Relaxed structures from a DFT study of interstitial B at the C core of the basal 30° Shockley partial in SiC (P63mc)

They can include metastable forms and reference structures, such as a clean host or a free molecule. Learned potentials proposed many of the starting structures, and made any amorphous part.

The defect in the dipole's cell (BC448Si448, charge +1), relaxed in r2SCAN:
897
Lattice="19.1785 -20.1684 -0.681 18.2296 20.1684 0.7312 0 0 12.3107" pbc="T T T"
Si 20.818 -2.199 0.133
C 15.383 -0.333 0.084
Si 11.879 0.263 0.127
C 17.272 -17.958 0.19
Si 20.838 -17.335 0.192
C 20.891 -15.445 0.247
C 20.897 -5.353 0.242
Si 19.106 -4.729 0.23
C 19.051 -2.834 0.159
C 24.432 -2.8 0.185
Si 15.487 -2.222 0.193
Si 26.208 -2.137 0.196
C 15.553 -15.435 0.284
Si 19.114 -14.81 0.258
C 19.142 -12.915 0.29
C 24.5 -12.924 0.313
Si 15.585 -12.289 0.324
Si 20.925 -12.289 0.29
C 15.593 -10.404 0.324
C 20.933 -10.398 0.301
Si 17.369 -9.773 0.302
Si 22.713 -9.76 0.323
C 17.361 -7.879 0.284
C 22.706 -7.86 0.317
Si 15.583 -7.262 0.3
Si 20.918 -7.243 0.284
C 15.56 -5.375 0.273
Si 13.781 -4.757 0.313
Si 24.473 -4.695 0.278
C 13.73 -2.862 0.274
C 10.215 -0.498 0.318
C 13.806 -12.904 0.364
C 10.258 -10.391 0.427
C 26.287 -10.402 0.383
Si 12.037 -9.776 0.376
C 12.034 -7.892 0.358
Si 10.256 -7.286 0.418
Si 26.285 -7.209 0.392
C 10.253 -5.406 0.428
C 26.281 -5.299 0.358
Si 28.07 -9.765 0.45
C 28.066 -7.855 0.476
Si 8.477 -4.802 0.509
Si 29.895 -4.698 0.543
Si 10.248 -2.366 0.456
C 31.673 -5.35 0.596
C 8.479 -2.917 0.561
C 29.94 -2.801 0.603
Si 5.009 -2.225 0.648
C 3.23 -2.842 0.66
Si 31.753 -2.191 0.689
C 5.134 -0.328 0.718
C 31.88 -0.297 0.835
Si 3.349 0.311 0.758
Si 8.65 0.303 0.849
Si 35.421 0.321 0.835
Si 30.142 0.344 0.909
C 3.437 2.199 0.868
Si 7.04 2.81 0.95
C 8.834 2.147 1.022
C 30.202 2.242 1.025
Si 33.739 2.845 0.96
C 7.086 4.695 0.997
Si 5.298 5.346 0.964
Si 7.11 7.865 1.04
Si 28.48 2.971 1.142
Si 10.698 5.299 1.124
Si 32.018 5.373 1.069
C 10.688 7.21 1.123
C 28.491 4.827 1.163
Si 26.71 5.419 1.24
C 26.709 7.297 1.232
Si 12.473 7.854 1.205
Si 28.488 7.903 1.172
C 12.464 9.753 1.215
Si 24.926 10.396 1.227
C 24.929 12.28 1.222
Si 12.472 12.924 1.247
C 24.998 2.252 1.315
C 12.496 4.682 1.259
C 23.182 4.752 1.322
Si 16.078 5.349 1.328
Si 21.404 5.371 1.342
C 16.052 7.245 1.283
C 21.384 7.264 1.309
Si 17.828 7.875 1.304
Si 23.154 7.895 1.284
C 17.817 9.765 1.292
C 23.149 9.776 1.265
Si 14.248 10.39 1.261
Si 19.596 10.397 1.291
C 14.253 12.29 1.281
C 19.603 12.292 1.298
Si 17.826 12.914 1.307
Si 23.158 12.905 1.268
C 17.853 14.804 1.337
C 23.177 14.793 1.297
Si 16.08 15.438 1.337
Si 21.411 15.43 1.334
Si 25.073 0.352 1.437
C 14.34 2.187 1.426
C 19.705 2.215 1.428
Si 12.525 2.788 1.361
Si 17.918 2.836 1.427
Si 23.223 2.864 1.371
C 17.864 4.725 1.358
C 16.134 17.334 1.398
Si 17.922 17.963 1.414
C 23.342 -0.297 1.526
Si 19.806 0.32 1.534
C 18.006 19.858 1.49
C 18.056 -0.322 1.573
Si 14.48 0.295 1.617
C 19.935 -17.961 1.716
Si 18.167 -17.329 1.736
C 16.391 -2.847 1.731
C 21.729 -2.822 1.695
Si 18.15 -2.211 1.685
Si 23.501 -2.181 1.689
C 12.717 -0.359 1.725
C 18.217 -15.44 1.792
Si 16.446 -14.806 1.822
Si 21.789 -14.811 1.797
C 21.818 -12.914 1.828
Si 18.252 -12.29 1.833
Si 23.604 -12.289 1.85
C 18.26 -10.402 1.839
Si 20.039 -9.767 1.837
C 14.699 -7.886 1.848
C 20.031 -7.872 1.824
Si 18.249 -7.254 1.816
C 18.226 -5.365 1.781
C 23.582 -5.334 1.819
Si 16.443 -4.741 1.793
Si 21.782 -4.717 1.775
C 27.207 -2.72 1.816
Si 12.85 -2.245 1.825
C 16.472 -12.913 1.854
Si 12.924 -12.277 1.913
C 12.928 -10.399 1.906
C 23.609 -10.394 1.868
Si 14.705 -9.776 1.867
Si 25.393 -9.757 1.913
C 25.388 -7.847 1.919
Si 12.92 -7.277 1.886
Si 23.597 -7.228 1.861
C 12.905 -5.393 1.872
Si 27.191 -4.653 1.903
Si 9.365 -9.778 1.974
C 9.363 -7.899 1.962
Si 7.588 -7.286 2.024
Si 28.965 -7.222 2.033
Si 11.13 -4.79 1.964
C 11.1 -2.885 1.999
C 7.594 -5.408 2.05
C 28.976 -5.317 2.05
Si 5.833 -4.759 2.108
Si 7.64 -2.269 2.14
Si 29.052 -2.159 2.144
Si 32.581 -4.722 2.158
C 5.865 -2.862 2.169
C 32.633 -2.825 2.226
Si 2.349 -2.21 2.21
Si 34.43 -2.201 2.264
C 7.736 -0.37 2.275
C 2.436 -0.314 2.277
Si 0.672 0.318 2.306
Si 5.983 0.299 2.305
Si 27.635 0.55 2.347
C 34.521 -0.306 2.362
Si 32.762 0.329 2.4
C 6.114 2.183 2.448
Si 4.335 2.829 2.432
C 29.275 -0.293 2.454
C 32.846 2.219 2.494
C 4.391 4.717 2.487
Si 9.789 2.749 2.645
Si 31.092 2.861 2.565
C 9.792 4.655 2.632
C 31.126 4.75 2.614
Si 7.999 5.319 2.562
C 8.007 7.225 2.584
C 27.62 2.368 2.705
Si 29.37 5.417 2.694
C 29.377 7.295 2.703
Si 9.792 7.853 2.652
C 9.787 9.756 2.679
Si 11.57 10.394 2.745
Si 25.851 2.917 2.825
C 25.827 4.791 2.798
Si 13.398 5.331 2.8
Si 24.054 5.395 2.845
C 13.374 7.231 2.76
C 18.72 7.254 2.85
C 24.043 7.281 2.821
Si 15.155 7.866 2.81
Si 20.493 7.883 2.846
Si 25.818 7.901 2.777
C 15.143 9.759 2.806
C 20.485 9.77 2.829
C 25.815 9.776 2.758
Si 16.925 10.394 2.828
Si 22.261 10.4 2.808
C 11.569 12.301 2.771
C 16.931 12.291 2.841
C 22.267 12.29 2.809
Si 15.152 12.915 2.829
Si 20.494 12.913 2.837
C 11.605 2.133 2.899
C 22.356 2.229 2.93
C 15.191 4.713 2.868
C 20.527 4.735 2.893
Si 18.746 5.36 2.89
C 15.178 14.807 2.86
C 20.517 14.801 2.867
Si 18.748 15.435 2.885
C 18.798 17.33 2.941
C 26.054 -0.247 2.99
Si 22.446 0.335 3.046
C 17.039 2.205 2.977
Si 15.242 2.825 2.952
Si 20.577 2.847 2.952
C 15.421 -0.337 3.143
C 20.699 -0.312 3.092
Si 17.162 0.31 3.095
C 19.05 -2.834 3.239
Si 20.816 -2.199 3.213
C 17.27 -17.957 3.266
Si 20.829 -17.329 3.27
C 20.886 -15.44 3.325
Si 19.111 -14.807 3.336
C 15.569 -5.38 3.349
C 20.896 -5.353 3.321
Si 19.106 -4.729 3.308
C 13.757 -2.875 3.343
C 24.448 -2.786 3.262
Si 15.504 -2.225 3.265
Si 26.236 -2.117 3.28
Si 11.802 0.25 3.297
C 15.553 -15.435 3.361
C 13.807 -12.905 3.441
C 19.14 -12.913 3.368
C 24.499 -12.921 3.391
Si 15.586 -12.29 3.401
Si 20.924 -12.287 3.368
C 15.594 -10.406 3.4
C 20.932 -10.397 3.379
Si 17.37 -9.774 3.379
Si 22.713 -9.761 3.401
C 12.034 -7.898 3.435
C 17.365 -7.881 3.361
C 22.706 -7.861 3.395
Si 15.587 -7.266 3.377
Si 20.919 -7.244 3.362
C 26.283 -5.298 3.434
Si 13.793 -4.767 3.389
Si 24.479 -4.688 3.355
C 10.256 -10.392 3.505
C 26.287 -10.401 3.461
Si 12.038 -9.78 3.453
Si 28.07 -9.764 3.527
Si 10.253 -7.3 3.49
Si 26.285 -7.209 3.468
C 10.247 -5.43 3.5
C 28.067 -7.854 3.553
Si 8.477 -4.803 3.587
Si 29.893 -4.699 3.625
C 8.474 -2.925 3.649
Si 10.233 -2.331 3.609
C 31.673 -5.35 3.674
C 3.212 -2.847 3.736
C 29.936 -2.803 3.693
Si 4.983 -2.224 3.722
Si 31.749 -2.187 3.773
C 5.051 -0.327 3.798
Si 3.308 0.315 3.835
C 31.862 -0.293 3.932
Si 8.584 0.266 3.869
Si 35.422 0.321 3.91
C 3.42 2.204 3.946
Si 30.103 0.352 4.005
Si 7.029 2.811 4.026
Si 33.739 2.846 4.037
Si 5.296 5.349 4.042
C 10.214 -0.513 4.147
C 8.808 2.14 4.094
C 30.206 2.24 4.109
C 7.08 4.699 4.075
Si 32.018 5.373 4.146
Si 7.109 7.866 4.118
Si 28.475 2.927 4.228
C 28.486 4.802 4.244
Si 10.703 5.306 4.2
C 10.691 7.216 4.201
C 12.503 4.689 4.33
Si 26.712 5.413 4.319
C 26.709 7.293 4.309
Si 12.475 7.856 4.283
Si 28.487 7.903 4.25
C 12.465 9.755 4.293
C 23.148 9.775 4.342
Si 14.249 10.391 4.339
Si 24.925 10.394 4.305
C 24.927 12.277 4.3
Si 12.472 12.924 4.325
Si 23.156 12.903 4.345
C 24.997 2.261 4.39
Si 12.542 2.797 4.427
Si 23.224 2.865 4.447
C 17.864 4.725 4.437
C 23.181 4.753 4.399
Si 16.078 5.349 4.406
Si 21.404 5.372 4.42
C 16.052 7.245 4.361
C 21.383 7.264 4.387
Si 17.828 7.875 4.382
Si 23.153 7.894 4.361
C 17.817 9.765 4.369
Si 19.596 10.397 4.369
C 14.253 12.291 4.359
C 19.603 12.291 4.376
Si 17.826 12.914 4.384
C 17.852 14.804 4.415
C 23.17 14.788 4.374
Si 16.08 15.438 4.414
Si 21.405 15.427 4.411
Si 25.112 0.369 4.497
C 14.358 2.189 4.495
C 19.705 2.215 4.507
Si 17.918 2.836 4.506
C 16.133 17.333 4.474
Si 17.92 17.963 4.49
C 23.362 -0.289 4.587
Si 19.803 0.32 4.616
C 18.004 19.859 4.565
C 18.05 -0.321 4.659
Si 14.544 0.295 4.664
C 19.928 -17.959 4.795
Si 18.163 -17.328 4.815
C 16.392 -2.846 4.814
C 21.733 -2.819 4.771
Si 18.15 -2.21 4.767
Si 23.506 -2.173 4.762
C 12.85 -0.371 4.75
C 18.214 -15.439 4.87
Si 16.444 -14.805 4.901
Si 21.785 -14.807 4.874
C 16.47 -12.913 4.932
C 21.816 -12.912 4.905
Si 18.251 -12.289 4.912
Si 23.604 -12.289 4.928
C 18.26 -10.402 4.917
C 23.61 -10.394 4.946
Si 14.709 -9.781 4.945
Si 20.038 -9.767 4.916
C 14.708 -7.897 4.925
C 20.031 -7.872 4.903
Si 18.248 -7.254 4.895
Si 23.598 -7.228 4.937
C 12.931 -5.425 4.946
C 18.226 -5.365 4.86
C 23.583 -5.334 4.894
Si 16.443 -4.741 4.873
Si 21.784 -4.716 4.852
C 27.198 -2.73 4.897
Si 12.881 -2.267 4.883
Si 12.925 -12.277 4.991
C 12.93 -10.399 4.985
Si 25.393 -9.756 4.99
C 9.362 -7.899 5.042
C 25.388 -7.845 4.997
Si 12.933 -7.293 4.962
Si 11.158 -4.848 5.021
Si 27.188 -4.656 4.982
C 11.171 -3.016 5.026
Si 9.364 -9.778 5.054
Si 7.586 -7.286 5.101
Si 28.965 -7.223 5.111
C 7.587 -5.41 5.125
C 28.973 -5.321 5.129
Si 5.824 -4.762 5.182
Si 32.583 -4.723 5.236
C 5.837 -2.872 5.24
Si 7.595 -2.258 5.196
Si 29.023 -2.147 5.222
C 32.638 -2.828 5.302
Si 2.341 -2.21 5.29
Si 34.434 -2.201 5.341
C 7.595 -0.363 5.289
C 2.415 -0.314 5.363
C 34.531 -0.306 5.438
Si 0.66 0.319 5.389
Si 5.908 0.305 5.362
C 29.163 -0.262 5.515
Si 32.775 0.331 5.47
C 6.093 2.188 5.523
Si 4.324 2.837 5.507
C 32.85 2.22 5.572
Si 31.097 2.863 5.64
C 4.385 4.723 5.564
Si 8.002 5.317 5.635
Si 9.804 2.746 5.689
C 9.797 4.656 5.703
C 31.128 4.751 5.691
C 8.008 7.226 5.662
Si 9.793 7.856 5.729
C 27.591 2.372 5.778
Si 29.372 5.419 5.763
C 13.375 7.231 5.838
C 29.378 7.296 5.778
C 9.787 9.758 5.756
C 25.815 9.776 5.836
Si 11.57 10.395 5.823
C 11.57 12.301 5.849
C 10.24 -0.518 5.9
Si 25.837 2.928 5.9
C 15.19 4.713 5.948
C 25.821 4.797 5.877
Si 13.398 5.33 5.879
Si 24.051 5.399 5.923
C 18.72 7.254 5.928
C 24.041 7.283 5.898
Si 15.155 7.867 5.888
Si 20.493 7.883 5.924
Si 25.817 7.9 5.854
C 15.144 9.759 5.884
C 20.485 9.769 5.907
Si 16.925 10.394 5.906
Si 22.261 10.399 5.886
C 16.932 12.29 5.919
C 22.266 12.289 5.888
Si 15.153 12.915 5.907
Si 20.493 12.912 5.915
C 15.18 14.807 5.938
C 20.515 14.8 5.945
C 25.947 -0.284 6.046
C 11.638 2.155 5.955
C 22.359 2.229 6.008
Si 15.24 2.824 6.03
Si 20.579 2.846 6.031
C 20.527 4.735 5.971
Si 18.746 5.36 5.968
Si 18.746 15.434 5.963
C 18.792 17.329 6.021
Si 22.458 0.335 6.115
Si 27.59 0.554 6.141
C 17.036 2.206 6.057
C 15.405 -0.332 6.239
C 20.707 -0.311 6.169
Si 11.872 0.265 6.193
Si 17.153 0.311 6.186
C 17.27 -17.957 6.346
Si 20.826 -17.328 6.347
C 19.053 -2.834 6.318
C 24.431 -2.799 6.341
Si 15.5 -2.221 6.348
Si 20.819 -2.199 6.291
C 15.553 -15.435 6.44
C 20.884 -15.44 6.402
Si 19.11 -14.807 6.414
C 19.14 -12.912 6.446
Si 20.923 -12.287 6.446
C 17.364 -7.881 6.44
Si 20.919 -7.243 6.44
C 15.566 -5.378 6.428
C 20.897 -5.353 6.399
Si 19.107 -4.729 6.387
Si 24.473 -4.695 6.434
C 13.751 -2.869 6.429
Si 26.208 -2.136 6.352
C 13.806 -12.904 6.52
C 24.501 -12.924 6.468
Si 15.585 -12.29 6.48
C 15.594 -10.405 6.481
C 20.932 -10.397 6.458
C 26.287 -10.4 6.539
Si 12.038 -9.779 6.531
Si 17.37 -9.773 6.458
Si 22.713 -9.76 6.478
C 12.034 -7.896 6.513
C 22.706 -7.86 6.473
Si 15.586 -7.264 6.455
Si 26.285 -7.209 6.547
C 26.28 -5.298 6.514
Si 13.789 -4.763 6.466
Si 10.25 -2.327 6.486
C 10.257 -10.393 6.584
Si 28.07 -9.764 6.606
C 28.067 -7.854 6.632
Si 10.253 -7.296 6.572
C 10.248 -5.424 6.574
Si 8.479 -4.795 6.648
Si 29.895 -4.698 6.698
C 8.484 -2.911 6.686
Si 8.65 0.249 6.711
C 31.673 -5.35 6.751
C 3.209 -2.848 6.816
C 29.941 -2.801 6.758
Si 4.978 -2.226 6.795
Si 31.754 -2.191 6.844
C 5.029 -0.329 6.88
Si 3.296 0.316 6.919
C 31.882 -0.297 6.991
Si 35.42 0.321 6.993
C 3.416 2.205 7.024
Si 30.143 0.344 7.065
C 8.844 2.112 7.142
Si 7.042 2.794 7.086
Si 33.739 2.845 7.116
C 7.089 4.688 7.148
Si 5.299 5.344 7.117
C 30.203 2.242 7.18
Si 32.017 5.373 7.225
Si 7.11 7.867 7.194
Si 28.48 2.97 7.297
C 28.491 4.826 7.318
Si 10.704 5.31 7.272
C 10.691 7.218 7.277
Si 28.488 7.901 7.328
C 12.499 4.689 7.411
Si 26.71 5.418 7.396
C 16.051 7.245 7.439
C 26.708 7.296 7.387
Si 12.475 7.857 7.361
Si 23.153 7.894 7.44
C 12.465 9.755 7.371
C 17.817 9.765 7.447
C 23.148 9.775 7.421
Si 14.249 10.391 7.416
Si 19.596 10.397 7.447
Si 24.925 10.394 7.383
C 14.253 12.291 7.436
C 24.926 12.277 7.378
Si 12.472 12.924 7.403
Si 23.156 12.902 7.423
C 24.998 2.252 7.471
Si 12.534 2.795 7.502
Si 23.223 2.864 7.528
C 17.864 4.725 7.515
C 23.181 4.752 7.478
Si 16.078 5.349 7.484
Si 21.404 5.371 7.498
C 21.383 7.264 7.465
Si 17.828 7.875 7.46
C 19.603 12.291 7.455
Si 17.826 12.914 7.463
C 17.852 14.804 7.494
C 23.169 14.787 7.452
Si 16.08 15.438 7.493
Si 21.403 15.426 7.489
Si 25.074 0.352 7.593
C 14.343 2.19 7.575
C 19.704 2.215 7.585
Si 17.917 2.836 7.584
C 16.132 17.333 7.555
Si 17.92 17.963 7.572
C 18.053 -0.322 7.736
C 23.342 -0.297 7.683
Si 14.466 0.298 7.745
Si 19.805 0.32 7.693
C 18.004 19.859 7.653
Si 18.15 -2.21 7.845
Si 23.501 -2.181 7.845
C 12.69 -0.353 7.822
C 19.933 -17.96 7.875
Si 18.166 -17.329 7.894
C 18.216 -15.44 7.948
Si 21.788 -14.81 7.95
C 18.225 -5.365 7.937
Si 21.783 -4.717 7.931
C 16.39 -2.846 7.893
C 21.73 -2.822 7.852
Si 16.446 -14.806 7.979
C 16.472 -12.913 8.01
C 21.818 -12.914 7.982
Si 18.251 -12.29 7.99
Si 23.604 -12.289 8.004
C 18.26 -10.402 7.996
C 23.609 -10.394 8.023
Si 14.704 -9.774 8.023
Si 20.039 -9.767 7.994
C 14.697 -7.884 8.003
C 20.031 -7.872 7.98
Si 12.918 -7.273 8.038
Si 18.248 -7.253 7.973
Si 23.597 -7.228 8.016
C 12.901 -5.388 8.022
C 23.582 -5.334 7.975
Si 16.442 -4.74 7.95
C 27.207 -2.72 7.971
Si 12.841 -2.239 7.952
Si 12.924 -12.277 8.07
C 12.928 -10.398 8.063
Si 9.365 -9.777 8.132
Si 25.393 -9.756 8.068
C 9.363 -7.898 8.12
C 25.388 -7.846 8.075
Si 11.125 -4.78 8.087
Si 27.191 -4.653 8.059
C 11.088 -2.867 8.075
Si 7.588 -7.284 8.175
Si 28.966 -7.222 8.189
C 7.593 -5.406 8.195
C 28.976 -5.317 8.206
Si 7.632 -2.271 8.244
C 7.701 -0.371 8.247
Si 5.831 -4.76 8.254
Si 32.581 -4.722 8.314
C 5.86 -2.865 8.307
Si 29.052 -2.159 8.299
C 32.633 -2.825 8.382
Si 2.347 -2.21 8.37
Si 34.431 -2.201 8.421
Si 5.958 0.297 8.387
C 2.43 -0.314 8.455
C 34.522 -0.306 8.521
Si 0.669 0.319 8.475
Si 27.636 0.55 8.503
C 29.275 -0.293 8.609
Si 32.762 0.329 8.557
C 6.111 2.181 8.589
Si 4.332 2.83 8.578
C 4.391 4.718 8.639
C 32.846 2.219 8.651
Si 31.092 2.861 8.721
Si 8 5.321 8.708
C 8.007 7.227 8.738
Si 9.799 2.761 8.751
C 9.795 4.662 8.773
C 31.126 4.75 8.77
Si 29.37 5.417 8.85
Si 9.793 7.855 8.807
C 9.787 9.757 8.834
C 27.62 2.369 8.86
C 13.374 7.231 8.916
C 29.377 7.295 8.859
Si 25.818 7.901 8.932
C 25.815 9.777 8.914
Si 11.57 10.395 8.9
C 11.569 12.301 8.927
C 11.614 2.15 9.042
Si 25.852 2.917 8.98
C 15.188 4.711 9.025
C 20.526 4.735 9.049
C 25.827 4.791 8.953
Si 13.396 5.33 8.956
Si 18.745 5.36 9.046
Si 24.054 5.396 9
C 18.72 7.254 9.006
C 24.043 7.281 8.976
Si 15.154 7.866 8.966
Si 20.493 7.883 9.001
C 15.143 9.759 8.962
C 20.485 9.77 8.985
Si 16.925 10.394 8.984
Si 22.261 10.4 8.965
C 16.931 12.291 8.997
C 22.267 12.29 8.967
Si 15.152 12.915 8.985
Si 20.494 12.912 8.994
C 15.178 14.808 9.017
C 20.517 14.801 9.025
Si 18.748 15.434 9.042
C 26.055 -0.247 9.145
C 17.032 2.204 9.133
C 22.355 2.229 9.086
Si 15.237 2.822 9.108
Si 20.576 2.847 9.109
C 18.797 17.33 9.101
C 20.698 -0.312 9.25
Si 22.446 0.335 9.202
C 15.384 -0.334 9.297
Si 17.141 0.309 9.251
C 17.271 -17.957 9.423
Si 20.837 -17.334 9.425
C 19.049 -2.834 9.397
C 24.448 -2.787 9.417
Si 15.486 -2.223 9.419
Si 20.815 -2.199 9.37
Si 26.237 -2.117 9.436
Si 11.811 0.269 9.368
C 15.554 -15.435 9.517
C 20.891 -15.444 9.48
Si 19.114 -14.81 9.492
C 19.142 -12.915 9.523
C 24.498 -12.92 9.545
Si 20.925 -12.289 9.524
C 20.932 -10.399 9.536
Si 17.369 -9.772 9.535
C 17.361 -7.879 9.517
Si 15.582 -7.261 9.532
Si 20.918 -7.243 9.518
C 15.56 -5.374 9.504
C 20.896 -5.353 9.477
Si 13.78 -4.756 9.541
Si 19.105 -4.729 9.465
Si 24.479 -4.689 9.511
C 13.729 -2.862 9.494
C 13.807 -12.904 9.597
Si 15.585 -12.289 9.557
C 15.593 -10.403 9.557
C 26.288 -10.401 9.617
Si 12.037 -9.775 9.608
Si 22.713 -9.761 9.556
C 12.033 -7.891 9.59
C 22.705 -7.861 9.55
Si 10.256 -7.286 9.643
Si 26.285 -7.209 9.623
C 10.251 -5.406 9.647
C 26.283 -5.299 9.59
C 10.257 -10.389 9.661
Si 28.071 -9.765 9.683
C 28.067 -7.854 9.709
Si 8.475 -4.803 9.726
Si 10.225 -2.339 9.659
Si 8.548 0.367 9.698
C 31.672 -5.351 9.829
Si 29.893 -4.699 9.781
C 8.47 -2.922 9.768
C 29.936 -2.803 9.849
C 10.16 -0.462 9.829
C 3.229 -2.842 9.892
Si 5.007 -2.226 9.868
Si 31.748 -2.187 9.929
C 5.127 -0.328 9.957
Si 3.345 0.311 9.998
C 31.861 -0.293 10.087
Si 35.423 0.321 10.07
C 3.436 2.199 10.102
Si 30.102 0.352 10.16
C 8.802 2.164 10.195
Si 7.028 2.828 10.158
Si 33.74 2.845 10.193
C 7.079 4.706 10.224
Si 5.295 5.351 10.194
C 30.205 2.24 10.264
Si 32.019 5.374 10.302
Si 7.11 7.866 10.272
Si 28.474 2.927 10.384
C 28.486 4.803 10.4
Si 10.7 5.302 10.352
C 10.689 7.212 10.356
Si 12.473 7.854 10.439
Si 28.488 7.905 10.406
C 12.464 9.753 10.449
C 24.997 2.261 10.545
C 12.498 4.686 10.488
Si 26.712 5.414 10.474
C 16.051 7.244 10.517
C 21.383 7.264 10.542
C 26.71 7.294 10.465
Si 17.828 7.875 10.537
Si 23.154 7.895 10.517
C 17.817 9.764 10.525
C 23.149 9.776 10.498
Si 14.249 10.39 10.494
Si 19.596 10.397 10.525
Si 24.926 10.397 10.46
C 14.253 12.29 10.514
C 19.603 12.292 10.532
C 24.929 12.281 10.455
Si 12.472 12.924 10.481
Si 17.826 12.914 10.541
Si 23.158 12.905 10.501
C 23.176 14.793 10.529
Si 12.534 2.795 10.584
Si 23.224 2.865 10.602
C 17.862 4.724 10.593
C 23.181 4.754 10.555
Si 16.076 5.348 10.562
Si 21.404 5.372 10.575
C 17.853 14.804 10.572
Si 16.081 15.438 10.571
Si 21.41 15.429 10.566
C 16.134 17.333 10.632
Si 17.922 17.963 10.649
C 23.362 -0.289 10.742
Si 25.113 0.369 10.653
C 14.345 2.188 10.654
C 19.701 2.214 10.663
Si 17.914 2.834 10.662
C 18.006 19.858 10.73
C 18.037 -0.322 10.811
Si 14.498 0.294 10.826
Si 19.795 0.319 10.77
C 21.734 -2.82 10.926
Si 18.142 -2.21 10.921
Si 23.506 -2.173 10.917
C 12.768 -0.361 10.91
C 19.938 -17.962 10.951
Si 18.168 -17.331 10.97
C 18.218 -15.441 11.025
Si 21.792 -14.815 11.029
C 18.221 -5.364 11.015
C 23.583 -5.334 11.049
Si 16.436 -4.739 11.028
Si 21.784 -4.716 11.007
C 16.379 -2.843 10.968
Si 12.851 -2.251 11.04
Si 16.447 -14.806 11.056
C 16.472 -12.913 11.087
C 21.82 -12.917 11.061
Si 12.925 -12.276 11.146
Si 18.252 -12.29 11.067
Si 23.604 -12.289 11.083
C 12.928 -10.396 11.14
C 18.26 -10.402 11.073
C 23.61 -10.394 11.102
Si 14.706 -9.775 11.1
Si 20.038 -9.767 11.071
Si 25.393 -9.756 11.146
C 14.701 -7.888 11.081
C 20.029 -7.871 11.058
Si 12.925 -7.279 11.117
Si 18.246 -7.253 11.05
Si 23.598 -7.228 11.092
C 12.913 -5.401 11.102
Si 27.188 -4.657 11.137
C 27.198 -2.731 11.052
Si 9.367 -9.773 11.209
C 9.367 -7.889 11.197
C 25.388 -7.846 11.152
Si 11.141 -4.806 11.176
C 11.115 -2.939 11.184
Si 7.59 -7.283 11.256
Si 28.965 -7.224 11.267
C 7.596 -5.403 11.28
C 28.973 -5.321 11.284
Si 5.834 -4.762 11.337
Si 7.642 -2.31 11.343
B 9.61 -0.453 11.265
Si 32.582 -4.723 11.391
C 5.867 -2.858 11.394
Si 2.357 -2.21 11.446
Si 29.022 -2.147 11.378
C 7.879 -0.362 11.408
C 32.638 -2.828 11.457
Si 34.433 -2.201 11.497
C 2.448 -0.315 11.522
Si 0.678 0.317 11.546
Si 6.03 0.301 11.504
C 34.529 -0.307 11.594
Si 32.774 0.33 11.625
C 29.162 -0.262 11.67
C 6.14 2.177 11.673
C 32.85 2.22 11.727
Si 4.344 2.822 11.66
C 4.397 4.712 11.718
Si 31.096 2.863 11.795
C 31.127 4.751 11.846
Si 7.998 5.317 11.79
C 8.007 7.224 11.817
C 27.591 2.372 11.933
Si 9.795 2.739 11.851
C 9.789 4.645 11.856
Si 29.372 5.42 11.919
C 29.378 7.297 11.933
Si 9.792 7.853 11.885
C 9.787 9.756 11.912
C 25.822 4.798 12.033
Si 13.394 5.327 12.036
C 13.373 7.228 11.994
Si 15.154 7.865 12.044
Si 25.818 7.902 12.009
C 15.143 9.758 12.039
C 25.817 9.779 11.991
Si 11.569 10.394 11.978
Si 22.262 10.4 12.042
C 11.569 12.3 12.005
C 22.268 12.291 12.043
C 11.622 2.141 12.121
Si 25.837 2.928 12.055
C 15.187 4.71 12.104
C 20.527 4.735 12.126
Si 18.746 5.36 12.123
Si 24.051 5.399 12.078
C 18.721 7.254 12.083
C 24.042 7.284 12.054
Si 20.494 7.883 12.079
C 20.486 9.77 12.062
Si 16.925 10.393 12.061
C 16.931 12.29 12.074
Si 15.152 12.914 12.063
Si 20.495 12.913 12.071
C 15.179 14.806 12.094
C 20.52 14.803 12.101
Si 18.75 15.435 12.119
C 25.947 -0.285 12.201
C 17.031 2.204 12.213
C 22.359 2.229 12.162
Si 15.234 2.821 12.188
Si 20.578 2.846 12.185
C 18.803 17.331 12.177
C 20.706 -0.312 12.321
Si 17.14 0.31 12.339
Si 22.457 0.335 12.269
Si 27.59 0.554 12.296
